Simulation summary

DFT (r2SCAN) predicts that tetragonal CoRhIr₂ [I4/mmm] has an intraband plasma frequency of 6.37 eV, a root mean square (RMS) electron velocity on the Fermi surface of 5.52 ×10⁵ m/s, a product of resistivity and mean free path of 7.24 ×10⁻¹⁶ Ω m², a lowest plasma frequency ωp of 5.85 eV, a ħω_p (max) of 6.61 eV and a ρλ along the most favorable axis of 6.95 ×10⁻¹⁶ Ω m². r2SCAN+rVV10 gives orthorhombic PbCl₃ [Pmmn] an intraband plasma frequency of 3.74 eV, a root mean square (RMS) electron velocity on the Fermi surface of 11.2 ×10⁵ m/s, a product of resistivity and mean free path of 39.3 ×10⁻¹⁶ Ω m², a lowest plasma frequency ωp of 0.03 eV, a ħω_p (max) of 6.48 eV and a ρλ along the most favorable axis of 13.1 ×10⁻¹⁶ Ω m². DFT (r2SCAN) gives Pd4ZnAl [Pnma] an intraband plasma frequency of 5.62 eV, a root mean square (RMS) electron velocity on the Fermi surface of 7.05 ×10⁵ m/s, a product of resistivity and mean free path of 11.4 ×10⁻¹⁶ Ω m², a lowest plasma frequency ωp of 5.06 eV, a ħω_p (max) of 6.55 eV and a ρλ along the most favorable axis of 7.61 ×10⁻¹⁶ Ω m². DFT (r2SCAN) predicts that tetragonal Mg₄AuSn₃ [P4/mmm] has an intraband plasma frequency of 8.29 eV, a root mean square (RMS) electron velocity on the Fermi surface of 12.9 ×10⁵ m/s, a product of resistivity and mean free path of 9.74 ×10⁻¹⁶ Ω m², a lowest plasma frequency ωp of 5.97 eV, a ħω_p (max) of 9.23 eV and a ρλ along the most favorable axis of 8.18 ×10⁻¹⁶ Ω m².